Simulation summary

orthorhombic Ta5Si11 [C222, no. 21] by r2SCAN => volume per atom 14.4 Å3/atom
tetragonal Rh7PdZn6Te [P4mm, no. 99] by r2SCAN => ρ 10.35 g/cc, cohesive energy (E_coh) 3.95 eV per atom, density of states at the Fermi level 0.408 per eV per atom
K4Cu2Te2S [C2/c], (11-1) surface by r2SCAN => ionization potential (IP) 3.55 eV
triclinic Rb4Ag2H3I4F5 [P1, no. 1] by r²SCAN+rVV10 => shear elastic modulus 6 GPa, Young's modulus 16 GPa
triclinic Ag32SbO16N15S8 [P1, no. 1] by r2SCAN => magnetic moment per atom 0.00 μB per atom
ZrTi7O16 [C2/m] by r2SCAN => shear elastic modulus 56 GPa, Young's modulus 153 GPa
Na3B4C32 [P2/m] by r2SCAN => B0 108 GPa
LaInTiO5 [Pnma] by r2SCAN => B0 123 GPa
Nb4ZnIn2C2 [R3m] by r2SCAN => magnetic moment per atom 0.00 μB per atom
monoclinic Si4B4O7N4H2 [Pm, no. 6] by r2SCAN => theoretical smallest direct gap 5.32 eV
(10-16)-oriented trigonal Zr3Ta8C7 surface [P-3m1, no. 164] by PBEsol => work function φ 4.21 eV
tetragonal CoRh2Zn [P4/mmm, no. 123] by r2SCAN => shear elastic modulus 85 GPa, Young's modulus 225 GPa
orthorhombic WRu2Os [Ama2, no. 40] by r2SCAN => magnetic moment per atom 0.00 μB per atom
rhombohedral BaLa12Sn2TcO24 [R-3, no. 148] by r2SCAN (remark: the magnetic order is undecided) => maximum local moment m_max 0.73 Bohr magnetons, μ_0M_s 0.02 T, ferromagnetic stabilization energy relative to the lowest competing magnetic order 0.0 meV per magnetic atom
monoclinic LiTlBa2Mg4W2O8(PO4)4 [C2/m, no. 12] by r²SCAN+rVV10 => volume per atom 13.4 Å3/atom
(102)-oriented tetragonal BaInGeF surface [P4/nmm, no. 129] by r²SCAN+rVV10 => work function φ 3.21 eV